| compound | symmetry | functional | calculated band-gap energy [eV] |
|---|---|---|---|
| BaH₄Pb | P6̄m2 | WC | 0.0 |